Computed values

Crystal  Symmetry  Case  Theory  Result
α-germanium telluride  -  -  SCAN  computed direct gap Eg,dir 0.775 eV
SrPb₅Te₆  C2/m, no. 12  -  HSE06  computed direct gap Eg,dir 1.548 eV
GaVO4  I41/a  -  HISS  computed direct gap Eg,dir 5.497 eV; modulus of rigidity (Hill average) 29.09 GPa; modulus of elasticity (Hill average) 71.79 GPa; c11 185.7 GPa; c12 111.9 GPa; c13 23.17 GPa
CsKLi₂ZrSe₄  P2, no. 3  -2% [100] uniaxial strain  HSE06  computed direct gap Eg,dir 3.428 eV
ordered Mg₀.₇₅Hg₀.₂₅S  P-43m, no. 215  -  SCAN0  computed direct gap Eg,dir 3.832 eV
Ba₄BiSbO₈  Cmmm, no. 65  -  r²SCAN  computed direct gap Eg,dir 2.565 eV
tetragonal double perovskite Sr₂CdWO₆  I4/m, no. 87  under 6 GPa pressure  TASK  computed direct gap Eg,dir 4.010 eV
CaZnP  C2/m  +3% uniaxial strain along [010], other dimensions held  evGW0@r²SCAN  computed direct gap Eg,dir 1.520 eV